Crystal & System & Theory & Remark & Average polar displacement of Ti along a [Å] & Mean Ti polar displacement along the b axis [Å] & Average polar shift of Ti in the c direction [Å] \\
\hline
Ruddlesden-Popper phase Sr3Ti2O7 & (001) film clamped to the lattice of SrMoO3, space group Cmc21, the ideal Ruddlesden-Popper cell's axes a ≤ b & LDA & not checked against measurements; functionals give different space groups & 0.051 & 0.051 & 0.000 \\